DFT results

compound  case  method  remark  log10 of the rate constant in s⁻¹ from the adsorbed state at 300 °C  log10 of the rate constant in s⁻¹ from the adsorbed state at 400 °C
α-cristobalite SiO2(101) with 4.9 single silanols per nm²  reaction O-H* + SiH2I2 → O-SiH2I* + HI (first ligand exchange), 1.63 nm² cell  transition-state theory on ωB97M-V//r2SCAN+rVV10  r2SCAN+rVV10 missed its lab check on barriers  5.1  6.1